Calculations on bismuth(III) arsenate (No. 141) (cell parameters taken from BiTaO4) with HSE (remark: doubtful: two programs disagree under PBEsol) yield an average of the 4 shortest interatomic distances from the As site of 1.721 angstrom.
With r²SCAN, we obtain for ordered Ga0.5Al0.5As (No. 12) an average of the 4 shortest interatomic distances from the As site of 2.470 angstrom.
With GGA-PBEsol, we obtain for AgAs6CuSi4 (No. 8) an average of the 4 shortest interatomic distances from the As site of 2.399 angstrom.
Calculations on AlAsGaSb (No. 10) with r²SCAN yield an average of the 4 shortest interatomic distances from the As site of 2.542 angstrom.
With r²SCAN, we obtain for Al6As6GaN (No. 8) an average of the 4 shortest interatomic distances from the As site of 2.439 angstrom.
With r²SCAN, we obtain for AsBi2O8Ta (No. 13) an average of the 4 shortest interatomic distances from the As site of 1.705 angstrom.